Computed values

Crystal	Case	Method	Remark	Layer-averaged reaction energy per molecule [eV]	Reaction energy of re-inserting the least stable molecule into the layer [eV]
amorphous MoO₃ with 4.1 OH/nm² (model of the native oxide on Mo)	full inhibitor layer of ethanol (bound by EtOH + OH* → C2H5O* + H2O), 1.46 nm² slab cell, inhibitor loading 3.4 molecules/nm²	optB88-vdW//r2SCAN+rVV10	r2SCAN+rVV10 missed its lab check on layers' densities and losses; one patch of a glass that a learned potential made	-0.21	-0.18
bare (111) face of copper	full inhibitor layer of trimethylamine (bound by NMe3 → C3H8N* + ½ H2), 1.48 nm² slab cell, inhibitor loading 2.7 molecules/nm²	r2SCAN+rVV10	this method missed its lab check on layers' densities and losses; the full layer is unfavourable at 200 °C and 100 Pa; this layer may not form	0.08	0.30
bare TiN(100)	full inhibitor layer of 3-hexyne (bound by hexyne → C6H9* + ½ H2), 1.78 nm² cell, 2.8 molecules per nm²	optB88-vdW//r2SCAN+rVV10	r2SCAN+rVV10 missed its lab check on layers' densities and losses; its electronic state is in doubt	-0.89	-0.59
bare (110) face of molybdenum	full inhibitor layer of diethyl disulfide (bound by Et2S2 → 2 C2H5S*), 1.54 nm² slab cell, inhibitor loading 2.6 molecules/nm²	RPBE//r2SCAN+rVV10	r2SCAN+rVV10 missed its lab check on layers' densities and losses	-3.14	-1.80
a-HfO₂ with a surface OH coverage of 6.7 per nm²	full inhibitor layer of pyridine (bound by pyridine → pyridine*), 1.19 nm² slab cell, inhibitor loading 1.7 molecules/nm²	ωB97M-V//r2SCAN+rVV10	r2SCAN+rVV10 missed its lab check on layers' densities and losses; one more molecule would fit; one patch of a glass that a learned potential made; this layer may not form	-1.20	-0.92
bare (0001) face of ruthenium	full inhibitor layer of pinacolborane (bound by HBpin → BC6H12O2* + ½ H2), 1.57 nm² slab cell, inhibitor loading 2.5 molecules/nm²	optB88-vdW//r2SCAN+rVV10	r2SCAN+rVV10 missed its lab check on layers' densities and losses	-1.03	-0.85
bare W(110)	full inhibitor layer of aniline (bound by aniline → C6H6N* + ½ H2), 1.48 nm² cell, 2.0 molecules per nm²	optB88-vdW//r2SCAN+rVV10	r2SCAN+rVV10 missed its lab check on layers' densities and losses; the full layer's count is a toss-up	-2.33	-2.23
amorphous Si3N4 with 4.3 NH2 and 4.3 NH per nm²	full inhibitor layer of HCOOH (bound by HCOOH + NH2* → CHO2* + NH3), 1.16 nm² cell, 4.3 molecules per nm²	rev-vdW-DF2//r2SCAN+rVV10	r2SCAN+rVV10 missed its lab check on layers' densities and losses; one patch of a glass that a learned potential made; the slab has a lower form	-0.42	-0.32
a-SiO₂ with a surface OH coverage of 4.1 per nm²	full inhibitor layer of hexanethiol (bound by HexSH + OH* → C6H13S* + H2O), 1.45 nm² slab cell, inhibitor loading 3.4 molecules/nm²	ωB97M-V//r2SCAN+rVV10	r2SCAN+rVV10 missed its lab check on layers' densities and losses; one patch of a glass that a learned potential made; the full layer is unfavourable at 200 °C and 100 Pa; the slab has a lower form; this layer may not form	0.15	0.18